{"formula": "amorphous Si3N4 with 4.3 NH2 and 4.3 NH per nm², carrying the product of N-H* + MoO2Br2 → N-MoO2Br* + HBr", "case": "H2 adsorbed, 1.16 nm² cell, gas at 10 Pa", "xc": "transition-state theory on HSE06-D3(BJ)//r²SCAN+rVV10", "remark": "not checked against measurements; one patch of a glass that a learned potential made; the precursor's own reaction is doubtful; the slab has a lower form", "log10 of the equilibrium fractional coverage of the molecular (non-dissociated) precursor state at 250 °C, ignoring its reactions": -7.2}
{"formula": "bare Mo(110)", "case": "MoO2Cl2 adsorbed on a full inhibitor layer of methanethiol (bound by MeSH → CH3S* + ½ H2; 7.8 per nm²), 1.54 nm² cell, gas at 10 Pa", "xc": "transition-state theory on rev-vdW-DF2//r²SCAN+rVV10", "remark": "not checked against measurements; the adsorbed precursor is ionized, so this holds only at about one per cell; with estimated vibrations", "log10 of the equilibrium fractional coverage of the molecular (non-dissociated) precursor state at 400 °C, ignoring its reactions": -6.0}
{"formula": "dried amorphous SiO2, with strained, exposed Si and 1.4 free OH per nm²", "case": "HfCl4 adsorbed on a full inhibitor layer of aniline (bound by aniline → C6H6N* + H*; 1.4 per nm²), less one molecule per cell,, 1.45 nm² cell, gas at 10 Pa", "xc": "transition-state theory on ωB97M-V//r²SCAN+rVV10", "remark": "not checked against measurements; one patch of a glass that a learned potential made; the slab has a lower form; with estimated vibrations", "log10 of the equilibrium fractional coverage of the molecular (non-dissociated) precursor state at 250 °C, ignoring its reactions": -0.3}
{"formula": "bare TiN(100)", "case": "tetrakis(dimethylamido)zirconium adsorbed on a full inhibitor layer of aniline (bound by aniline → C6H6N* + ½ H2; 4.5 per nm²), 1.78 nm² cell, gas at 10 Pa", "xc": "transition-state theory on r²SCAN+rVV10", "remark": "not checked against measurements; its electronic state is in doubt; with estimated vibrations", "log10 of the equilibrium fractional coverage of the molecular (non-dissociated) precursor state at 250 °C, ignoring its reactions": -9.3}
{"formula": "clean (110) facet of W", "case": "HfI4 adsorbed on a full inhibitor layer of butanethiol (bound by BuSH → C4H9* + S* + ½ H2; 2.7 per nm²), 1.48 nm² cell, gas at 10 Pa", "xc": "transition-state theory on optB88-vdW//r²SCAN+rVV10", "remark": "not checked against measurements; with estimated vibrations", "log10 of the equilibrium fractional coverage of the molecular (non-dissociated) precursor state at 250 °C, ignoring its reactions": -5.7}
{"formula": "Ru(0001) with 1 ML of H in fcc hollow sites", "case": "HfCl4 adsorbed, 1.01 nm² cell, gas at 10 Pa", "xc": "transition-state theory on r²SCAN+rVV10", "remark": "not checked against measurements; another reaction may be faster", "log10 of the equilibrium fractional coverage of the molecular (non-dissociated) precursor state at 250 °C, ignoring its reactions": -8.2}
{"formula": "amorphous Al2O3 with 7.2 OH per nm²", "case": "Mo(CO)6 adsorbed on a full inhibitor layer of acetylacetone (enol) (bound by Hacac + OH* → C5H7O2* + H2O; 3.6 per nm²), 1.11 nm² cell, gas at 10 Pa", "xc": "transition-state theory on ωB97M-V//r²SCAN+rVV10", "remark": "not checked against measurements; one patch of a glass that a learned potential made; the slab has a lower form; with estimated vibrations", "log10 of the equilibrium fractional coverage of the molecular (non-dissociated) precursor state at 250 °C, ignoring its reactions": -8.3}
{"formula": "Si0.5Ge0.5(100)-(2×1), with one H on each dimer atom", "case": "Ge2H6 adsorbed, 1.22 nm² cell, gas at 10 Pa", "xc": "transition-state theory on HSE06-D3(BJ)//r²SCAN+rVV10", "remark": "not checked against measurements; one random arrangement of the alloy", "log10 of the equilibrium fractional coverage of the molecular (non-dissociated) precursor state at 250 °C, ignoring its reactions": -7.1}
{"formula": "amorphous HfO2 surface bearing 6.7 OH groups per nm²", "case": "(cyclopentadienyl)tris(dimethylamido)hafnium adsorbed on a full inhibitor layer of trichloro(propyl)silane (bound by Si(nPr)Cl3 + H* → SiC3H7Cl2* + HCl; 2.5 per nm²), less one molecule per cell,, 1.19 nm² cell, gas at 10 Pa", "xc": "transition-state theory on rev-vdW-DF2//r²SCAN+rVV10", "remark": "not checked against measurements; one patch of a glass that a learned potential made; with estimated vibrations", "log10 of the equilibrium fractional coverage of the molecular (non-dissociated) precursor state at 250 °C, ignoring its reactions": -6.8}